Calculated properties

| Compound | System | Functional | Remark | Result |
|---|---|---|---|---|
| Ge(100)-(2×1), with one Br on each dimer atom | etch step (*Ge)2GeBr2 + Br(g) → (*Ge)GeBr3 + *Ge• (Br• breaking the Ge-Ge back bond; once the site has reacted with 1 Br2), 1.28 nm² cell | r2SCAN+rVV10 | not checked against measurements; includes the strain of a crowded layer; one ligand starts as a bridge to another atom; without the halogen atom's spin-orbit coupling | adsorption energy E_ads prior to reaction, with negative values for exothermic adsorption -0.51 eV |
| (11-20)-oriented α-AlF₃ | ligand transfer F* + BCl3 → Cl* + BFCl2, which hands Cl to a top Al atom (originally bonded to 5 F), 1.39 nm² cell | r2SCAN+rVV10 | not checked against measurements | adsorption energy E_ads prior to reaction, with negative values for exothermic adsorption -1.31 eV; reaction energy from the separated reactants to the separated products -0.33 eV; ΔE_rxn (separated reactants → adsorbed products, before desorption) -1.06 eV; energy of the desorbed gaseous product relative to its adsorbed state 0.73 eV |
| adsorbate-free GaAs(110) at an in-plane lattice strain of −1.5% | reaction Ga(CH3)3(g) → Ga(CH3)2* + CH3* (dissociative adsorption; Ga(CH3)2 goes to the As atom and CH3 to the Ga atom) at two bonded surface atoms (bare Ga and bare As), 1.31 nm² cell | RPBE//r2SCAN+rVV10 | not checked against measurements | E_ads of the unreacted molecule (negative = bound) 0.25 eV; reaction energy from separated reactants to product -0.04 eV |
| hydroxylated β-Ga2O3(010), with 5.8 terminal OH and 5.8 bridging OH per nm² | reaction O-H* + In(acac)3 → O-In(acac)2* + Hacac (first ligand exchange), 1.37 nm² cell | rev-vdW-DF2//r2SCAN+rVV10 | not checked against measurements; a bond of the adsorbed molecule has already changed | E_ads of the unreacted molecule (negative = bound) -1.73 eV |
| (0001)-oriented beta-Si₃N₄ with surface concentrations of 6.0 NH₂/nm2 and 6.0 NH/nm2 | reaction N-H* + GeMe4 → N-GeMe3* + CH4 (first ligand exchange), 1.50 nm² cell | rev-vdW-DF2//r2SCAN+rVV10 | not checked against measurements | binding energy of the reactant to the surface (negative if bound) -0.38 eV; reaction energy from separated reactants to separated products -0.54 eV; energy of the adsorbed products relative to the separated reactants, prior to desorption -0.67 eV; energy change on desorption of the product molecule (adsorbed → gas) 0.14 eV |
| clean InP(110) | reaction NH3(g) → NH2* + H* (dissociative adsorption; NH2 goes to the In atom and H to the P atom) at two bonded surface atoms (bare In and bare P), 1.47 nm² cell | rev-vdW-DF2//r2SCAN+rVV10 | not checked against measurements | binding energy of the reactant to the surface (negative if bound) -1.12 eV; reaction energy ΔE (separated reactants → product) 0.52 eV; energy of reaction from the separated reactants to the product, minimized over the sites tried -0.07 eV |
| bare Nb(110) | reaction AlMe3 → AlMe2* + Me* (dissociative adsorption), 1.23 nm² cell | r2SCAN+rVV10 | not checked against measurements | E_ads of the unreacted molecule (negative = bound) -2.44 eV; reaction energy from separated reactants to product -2.81 eV |
| hydroxylated (101) surface of α-cristobalite SiO₂, 4.9 OH nm⁻², all single silanols | reaction O-Ni(iPr-amd)* + H2S → O-Ni(SH)* + HiPr-amd (co-reactant's ligand exchange; following O-H* + Ni(iPr-amd)2 → O-Ni(iPr-amd)* + HiPr-amd; the grafted Ni is bonded to one O and one OH of the surface; iPr-amd = N,N'-diisopropylacetamidinato), 1.63 nm² cell | RPBE//r2SCAN+rVV10 | not checked against measurements; the reference surface isn't in its lowest form; the reference surface relaxed to a lower form | E_ads of the unreacted molecule (negative = bound) -0.37 eV; reaction energy from separated reactants to separated products -0.66 eV; ΔE_rxn from the separated reactants to the adsorbed products, prior to desorption -0.48 eV; energy needed to release the adsorbed product into the gas phase -0.18 eV |
| F-terminated diamond(111), one F per top-layer C atom | etch step (*C)3CF + HF(g) → (*C)2CF2 + *CH (HF breaking the C-C back bond), 0.88 nm² cell | HSE06-D3(BJ)//r2SCAN+rVV10 | not checked against measurements | adsorption energy ΔE_ads of the unreacted species (more negative = more strongly bound) -0.07 eV; product energy relative to the separated reactants 8.19 eV |
| HfO₂(-111) (monoclinic phase, bare surface) | etch step *HfF + HF(g) → *HfF-F + H (on 1 O), where F is shared with Hf (HF splitting its H-F bond; once the site has reacted with 1 HF), 1.31 nm² cell | ωB97M-V//r2SCAN+rVV10 | not checked against measurements | adsorption energy E_ads prior to reaction, with negative values for exothermic adsorption -1.21 eV; reaction energy relative to the separated reactants -1.46 eV |
| otherwise clean InN(10-10) surface | reaction NH3(g) + C2H5* → NH2* + C2H6(g) (exchange with a surface group; the molecule's H atom bonds to the surface group's C atom, and the rest of the molecule stays on the surface) at a surface In atom, a neighbouring N bears H, 1.61 nm² cell | r2SCAN+rVV10 | not checked against measurements | E_ads of the unreacted molecule (negative = bound) -1.50 eV; reaction energy from separated reactants to separated products -0.62 eV; ΔE_rxn from the separated reactants to the adsorbed products, prior to desorption -0.34 eV |
| Si(100)-(2×1) with a monolayer of hydrogen (one H on every dimerized Si) | reaction Si-H* + Sn(iPr)(NMe2)3 → Si-Sn(iPr)(NMe2)2* + HNMe2 (ligand exchange on a hydrogen-ended surface), 1.18 nm² cell | HSE06-D3(BJ)//r2SCAN+rVV10 | not checked against measurements | binding energy of the reactant to the surface (negative if bound) -0.80 eV; reaction energy from separated reactants to separated products -1.15 eV; overall reaction energy at the most favourable site found (isolated reactants → isolated products) -1.39 eV; energy of the adsorbed products relative to the separated reactants, prior to desorption -0.72 eV |
| amorphous ZrF4 | ligand transfer F* + Si(CH3)4 → CH3* + SiF(CH3)3, which hands CH3 to a top Zr atom (originally bonded to 6 F), 1.39 nm² cell | r2SCAN+rVV10 | not checked against measurements; one site of one small amorphous model | adsorption energy E_ads prior to reaction, with negative values for exothermic adsorption -0.48 eV; reaction energy from the separated reactants to the separated products 0.80 eV; ΔE_rxn (separated reactants → adsorbed products, before desorption) -0.18 eV; energy of the desorbed gaseous product relative to its adsorbed state 0.97 eV |
| 4H-SiC(0001), with one H on each top Si atom | reaction Si-H* + ZnEt2 → Si-ZnEt* + C2H6 (ligand exchange on a hydrogen-ended surface), 0.98 nm² cell | RPBE//r2SCAN+rVV10 | not checked against measurements; on the hexagonally stacked one of this polytype's two terraces | binding energy of the reactant to the surface (negative if bound) 0.24 eV; reaction energy from separated reactants to separated products -0.55 eV; energy of the adsorbed products relative to the separated reactants, prior to desorption -0.31 eV; energy change on desorption of the product molecule (adsorbed → gas) -0.25 eV |
| hydroxylated wurtzite ZnO(0001), with 5.6 bridging OH per nm² | reaction O-In(acac)2* + H2O → O-In(OH)(acac)* + Hacac (co-reactant's ligand exchange; following O-H* + In(acac)3 → O-In(acac)2* + Hacac; the grafted In is bonded to one O and one OH of the surface), 1.08 nm² cell | r2SCAN+rVV10 | not checked against measurements; the polar slab has an unscreened field | E_ads of the unreacted molecule (negative = bound) -1.14 eV; reaction energy from separated reactants to separated products 0.85 eV; reaction energy from separated reactants to separated products, best site found 0.72 eV; ΔE_rxn from the separated reactants to the adsorbed products, prior to desorption -0.24 eV; energy needed to release the adsorbed product into the gas phase 1.09 eV |
| Si0.5Ge0.5(100)-(2×1), with one H on each dimer atom | etch step (*Si)GeH3 + H(g) → *Si• + GeH4(g) (H• breaking the last Ge-Si back bond, from the Ge side; once the site has reacted with 2 H2), at a site with one Ge that starts bonded to H at 1.53, H at 1.53, H at 1.54 and Si at 2.40 Å, whose 2.40 Å bond breaks, 1.22 nm² cell | HSE06-D3(BJ)//r2SCAN+rVV10 with a CCSD(T) cluster correction | not checked against measurements; one random arrangement of the alloy | adsorption energy ΔE_ads of the unreacted species (more negative = more strongly bound) 0.01 eV |